Simulation summary

Within r²SCAN, Sc8As3PS4 [#166] is found to have a real permittivity ε′ at 633 nm of 5.2 and an ε2 at 633 nm of 5.0.

Zn2Pd4ZrHf [#123] was studied in r²SCAN, where its ħω_p equals 5.20 eV, its √⟨v_F²⟩ equals 5.59 ×10⁵ m/s, its bulk resistivity × electron mean free path equals 10.6 ×10⁻¹⁶ Ω m², its minimum plasma energy ħω_p equals 5.18 eV, its ωp,max equals 5.21 eV and its product of bulk resistivity and mean free path (ρ0λ) along the optimal axis equals 10.5 ×10⁻¹⁶ Ω m².